r²SCAN + Landauer transport predicts that the hcp Ru(0001)/TiN(001)/hcp Ru(0001) sandwich with 2 atomic layers of rock-salt TiN (bottom-to-top order, 16:11:16 commensurate interface supercell (surface cells per layer), max. strain 2.1%, layer-to-layer twist of close-packed rows 4°, then 4°) (remark: this method missed its lab check on sharp joins of pure metals; an idealized interface) has a Sharvin-corrected specific resistance of 1.70 fΩ m², an average reflection probability R of 74.1 % and an area-normalised Landauer conductance, G/A of 0.4370 ×10¹⁵ S/m². scalar-relativistic r²SCAN gives an isolated pair of neutral P and Cu atoms (lowest electronic state found, the interaction energy over the bare nuclei's repulsion) (remark: not checked against measurements) a screening function Φ(R = 0.5 Å) of 0.0669, a screening function Φ(R = 0.6 Å) of 0.0465, a screening function Φ(R = 0.7 Å) of 0.0307, a screening function Φ(R = 0.8 Å) of 0.0199, a screening function Φ(R = 0.9 Å) of 0.0131 and a screening function Φ(R = 1 Å) of 0.00889. transition-state theory on rev-vdW-DF2//r²SCAN+rVV10 gives the reaction H* + H* → H2(g) (recombinative desorption) at the two atoms of one dimer (Ge-H and Ge-H) on H-covered Ge(001)-2×1, strained by −3.0% in its plane (2.41 nm² cell) (remark: r2SCAN+rVV10 missed its lab check on barriers) a log10(k/s⁻¹) at 300 °C of -2.5, a log10(k/s⁻¹) at 400 °C of -0.1 and a log10(k/s⁻¹) at 500 °C of 1.7. PBEsol gives Mn diffusion in the Σ9 symmetric tilt grain boundary of fcc Cu with (221) boundary plane and [1-10] tilt axis (remark: the same calculation in r2SCAN missed its lab check; may depend on the cell's width) an Em of the Mn interstitial/interstitialcy along [1-10] of 0.49 eV and an Em of the Mn interstitial/interstitialcy along [11-4] of 0.86 eV. ωB97M-V/C-PCM//B3LYP-D4 predicts that the cleavage by aqueous H2SO4 of the Ti–N bond in a Ti(OH)3-NHTi(OH)3 cluster modeling the oxidized surface of titanium nitride (microsolvated by 3 additional waters, etchant at 1 mol L⁻¹ with its components already associated, alternative to the lowest-energy path found, new group first adds to the metal) (remark: this method missed its lab check; the metal has fewer neighbors than in many solids, so may react far more easily than its film; the metal may hold too few waters; ωB97M-V's barriers on metals are below measured ones; forms with a further bridge, which can be much lower, were left out) has a Δ‡G at 25 °C (greatest increase from the reactants or any preceding local minimum) of 66.9 kJ/mol. HSE06 at r²SCAN's lattice gives a complex of a Ti atom occupying a Zr lattice site and interstitial O in monoclinic ZrO2 (charge +2, C1 symmetry, local vibrational mode: the only one) (remark: its lab check passed, but had no case like this) a harmonic wavenumber ν̃ of 957 cm⁻¹. B2GP-PLYP-D3(BJ)//ωB97X-D3(BJ) gives dissociative electron capture by Sn(NH2)2 in the gas phase giving Sn(NH2) + NH2⁻ (remark: not checked against measurements) a reaction threshold energy from thermochemistry at 0 K of 2.56 eV. PBEsol gives CaCu4In (No. 216) (remark: not checked against measurements) a total Fermi surface area, summed over both spins of 26.4 Å⁻², an average Fermi velocity of 6.03 ×10⁵ m/s and a N(EF) of 0.479 states/(eV atom).